First-principles data

Pt2PTe3 (P-3m1, no. 164) by r²SCAN-L -> DOS within ~0.4 eV of E_F 0.344 states/eV per atom
Ba2Ru2AsP (Imma) by HSE06 hybrid DFT -> DOS within ~0.4 eV of E_F 0.457 states/eV per atom, alloy formation enthalpy from the P4/nmm parent compounds BaRuP and BaRuAs 1.685 meV per atom
Nb2PtPd9 (P4/mmm, no. 123), In_{Pd} (site 3 of 4), 1 in 18 by HSE12s -> DOS within ~0.4 eV of E_F 0.564 states/eV per atom
NbPtSi (Pnma, no. 62) by AM05 -> DOS within ~0.4 eV of E_F 0.572 states/eV per atom
Nb3In (P4/mmm, no. 123), V_{In}^0, 32-atom cell by r2SCAN meta-GGA -> DOS within ~0.4 eV of E_F 0.651 states/eV per atom
Sc2CoSi2 (C2/m, no. 12), Bi_{Si} (next to 1 Co, 7 Sc and 1 Si), 12.5% Bi by HSEsol -> DOS within ~0.4 eV of E_F 0.427 states/eV per atom
YFe2GeP (I4mm), neutral Ge-on-P antisite, 25-atom cell by vdW-DF-cx (remark: doubtful: the average over energy may be far from the value at the Fermi level itself, and can even change the other way) -> DOS within ~0.4 eV of E_F 0.726 states/eV per atom
rhombohedral perovskite LaCuO3, Bi_{Cu}, 1 in 8 by OFR2 -> DOS within ~0.4 eV of E_F 0.263 states/eV per atom
Sc4Ir7Ge6 (Im-3m, no. 229), La_{Sc}, 1 in 8 by HISS -> DOS within ~0.4 eV of E_F 0.294 states/eV per atom
Ag2IrF6 (P-31m, no. 162), O_{i}^0, 27-atom cell by TM -> DOS within ~0.4 eV of E_F 0.478 states/eV per atom, spin polarisation in the vicinity of the Fermi level -28.87 %, net spin magnetic moment per cell 4.196 Bohr magnetons, maximum site-projected spin moment 0.845 Bohr magnetons
Ti2GeN (R-3m), neutral Ge vacancy, 28-atom cell by r2SCAN meta-GGA -> DOS within ~0.4 eV of E_F 0.608 states/eV per atom
B11 TiAu (P4/nmm), Ag substituting for Au, 1 in 16 by HSE06 hybrid DFT -> DOS within ~0.4 eV of E_F 0.384 states/eV per atom
Ta8Nb2MoW (I4/mmm, no. 139) by r2SCAN meta-GGA -> DOS within ~0.4 eV of E_F 1.105 states/eV per atom, alloy formation enthalpy from the P4/mmm parent compounds Ta4NbW and Ta4NbMo 0.590 meV per atom
Ag5Cu3 (P4/mmm, no. 123) by r2SCAN meta-GGA -> DOS within ~0.4 eV of E_F 0.281 states/eV per atom
Nb14VSn (P4/mmm, no. 123) by vdW-DF2 -> DOS within ~0.4 eV of E_F 1.183 states/eV per atom
NbVF6 (Fm-3m, no. 225), Hf_{Nb}, 1 in 4 by optB86b-vdW (remark: not the ground state) -> DOS within ~0.4 eV of E_F 0.526 states/eV per atom, spin polarisation in the vicinity of the Fermi level -41.80 %, net spin magnetic moment per cell 9 Bohr magnetons, maximum site-projected spin moment 2.513 Bohr magnetons
Au2Ag8Zn (C2/m) by GGA-PBEsol -> DOS within ~0.4 eV of E_F 0.264 states/eV per atom
Nb2BGe (P6_3/mmc, no. 194), Si_{Ge}, 1 in 8 by optPBE-vdW -> DOS within ~0.4 eV of E_F 0.473 states/eV per atom
Ca2IrCuN (P4/mmm, no. 123), Sn_{Ir}, 1 in 6 by optB88-vdW -> DOS within ~0.4 eV of E_F 0.348 states/eV per atom
TaIr (Pmma), W substituting for Ir (site 1 of 2), 8.33% W by HSE06 hybrid DFT -> DOS within ~0.4 eV of E_F 0.578 states/eV per atom
Co4Ru2NiPdCu6 (Amm2, no. 38) by r2SCAN meta-GGA -> DOS within ~0.4 eV of E_F 0.797 states/eV per atom, spin polarisation in the vicinity of the Fermi level -30.39 %, maximum site-projected spin moment 2.082 Bohr magnetons, alloy formation enthalpy from the I4mm parent compounds Co2RuNiCu3 and Co2RuPdCu3 -1.772 meV per atom
Sr3Ag2 (R-3, no. 148), V_{Ag}^0, 30-atom cell by HISS -> DOS within ~0.4 eV of E_F 0.636 states/eV per atom
Y2IrNi (Fm-3m, no. 225), V_{Y}^0, 32-atom cell by optB88-vdW -> DOS within ~0.4 eV of E_F 0.518 states/eV per atom
SrAuIn3 (Fmm2, no. 42) by HSE06 hybrid DFT -> DOS within ~0.4 eV of E_F 0.349 states/eV per atom
Ca5As3 (P6_3/mcm, no. 193), Sr_{Ca} (14-fold site), 1 in 20 by GGA-PBEsol -> DOS within ~0.4 eV of E_F 0.263 states/eV per atom
Ti4C3O (Cmmm, no. 65), V_{Ti}^0 (next to 4 C and 2 O), 32-atom cell by r²SCAN+D3(BJ)-ATM -> DOS within ~0.4 eV of E_F 0.253 states/eV per atom
Ca2Nb4Ir3Pt (Amm2, no. 38) by r2SCAN meta-GGA -> DOS within ~0.4 eV of E_F 0.538 states/eV per atom, modulus of rigidity (Hill average) 53.99 GPa, E_Hill 144.6 GPa, frequency of the highest optical mode at Γ in the computed cell 282.2 1/cm, Poisson's ratio (Voigt–Reuss–Hill average) 0.339, isotropic aggregate V_P 4.765 km s⁻¹
KZrTe2 (R3m, no. 160), Sb_{Te} (site 2 of 2), 1 in 14 by optB88-vdW -> DOS within ~0.4 eV of E_F 0.551 states/eV per atom
MgRu6As4 (P-6m2, no. 187), V_{Ru}^0 (11-fold site), 33-atom cell by r2SCAN meta-GGA -> DOS within ~0.4 eV of E_F 0.641 states/eV per atom
SnPtGe (F-43m, no. 216) by r²SCAN+SOC -> DOS within ~0.4 eV of E_F 0.379 states/eV per atom
Fe2Pd8Pt (C2/m, no. 12) by AM05 -> DOS within ~0.4 eV of E_F 0.974 states/eV per atom, spin polarisation in the vicinity of the Fermi level -27.98 %, maximum site-projected spin moment 3.229 Bohr magnetons
BaAu6Si8 (R-3, no. 148), Ge_{Si} (6-fold site), 1 in 16 by r2SCAN meta-GGA -> DOS within ~0.4 eV of E_F 0.341 states/eV per atom